Computed values

| Compound | Case | Theory | Remark | O 1s binding energy shift in the initial-state approximation, relative to the O mean in the pristine film [eV] | O 1s binding energy shift in the initial-state approximation, relative to the same atom without the defect [eV] |
|---|---|---|---|---|---|
| low-density a-InGaZnO4 (ρ = 5.53 g/cm³) | O atom (bonded to 3 In and 1 Ga; 3.44 Å from the defect) at an O vacancy (charge +2; the missing O was bonded to 3 In; nearest metals In at 2.3 Å, In at 2.4 Å, In at 3.0 Å, Ga at 3.5 Å and In at 3.6 Å) | DFT (r2SCAN) | not checked against measurements; a learned potential made the glass; includes a lasting rearrangement of the glass; without the cell's charged background, about 0.2 eV higher per unit of positive charge; with the core hole its sign may differ | 0.57 | -0.21 |